Computed values

crystal & symmetry & case & method & ΔH_sol(Ta on Ti site) [eV] & solution energy of Ta on the Ti site at saturation [eV] & ΔV per Ta-for-Ti substitution [Å^3] & Ta–vacancy binding energy for Ta on the Ti site [eV] \\
\hline
FeB-type TiSi & Pnma & dilute Ta solute & r2SCAN meta-GGA & -1.07 & 0.04 & 0.4 & 0.13 \\